{"compound": "gaseous MnCp(CO)(N2)⁺", "system": "sextet, cation of: carbonyl(cyclopentadienyl)(dinitrogen)manganese", "method": "ωB97M-V//ωB97X-D3(BJ)", "remark": "a ground state's spin is unsure", "electronic energy of the quartet relative to the sextet [eV]": 0.19}